We ran rev-vdW-DF2//r2SCAN+rVV10 on the reaction BCl2* → BCl* + Cl* (decomposition of an adsorbed fragment; the group's Cl moves to a surface Ge atom that is two bonds from its site, and its B atom bonds to a surface Ge atom that is two bonds from its site) at the two atoms of one dimer (Ge-BCl2 and Ge-Cl) on Ge(001) 2×1 surface without co-adsorbates (2.56 nm² simulation cell) (remark: r2SCAN+rVV10 missed its lab check on barriers) and found that its activation barrier is 1.19 eV and its reverse barrier is 0.58 eV.

When the reaction O-Sn(NMe2)3* + H2O + H2O → O-Sn(NMe2)2(OH)* + HNMe2 + H2O (co-reactant's ligand exchange; following O-H* + Sn(NMe2)4 → O-Sn(NMe2)3* + HNMe2; the grafted Sn is bonded to one O of the surface) on α-cristobalite SiO2(101) with 4.9 single silanols per nm² (1.63 nm² cell) is calculated with ωB97M-V//r2SCAN+rVV10 with a CCSD(T) cluster correction (remark: r2SCAN+rVV10 missed its lab check on barriers), the activation barrier (from the adsorbed state) is 0.36 eV, the transition-state energy (relative to the separated reactants) is -0.78 eV, the reverse barrier (from the adsorbed products) is 0.74 eV and the overall barrier (largest rise from any state to a later one, desorption included) is 1.39 eV.

When the reaction Mo(PhEt)2 → C16H19Mo* + H* (by C-H scission; Mo(PhEt)2 = bis(ethylbenzene)molybdenum) at a full inhibitor layer of butanethiol (bound by BuSH → C4H9S* + ½ H2; 5.9 per nm²) on bare Mo(110) surface (1.54 nm² periodic slab model) is calculated with rev-vdW-DF2//r2SCAN+rVV10 (remark: not checked against measurements; from a constrained structure, not a true saddle; the inhibitors move aside, over an unknown barrier), the activation barrier (from the adsorbed state) is 4.81 eV.

When the reaction Si2H6(g) + H* → SiH3* + SiH4(g) (exchange with a surface group; the molecule's Si atom gives one of its own H atoms to the leaving group, and takes the surface's) at a surface Si atom that is rebonded to a step on H-covered Si(001)-2×1 with rebonded SB steps (4.73 nm² cell) is calculated with ωB97M-V//r2SCAN+rVV10 (remark: not checked against measurements), the activation barrier (from the adsorbed state) is 1.92 eV, the transition-state energy (relative to the separated reactants) is 1.39 eV, the reverse barrier (from the adsorbed products) is 1.99 eV and the overall barrier (largest rise from any state to a later one, desorption included) is 1.92 eV.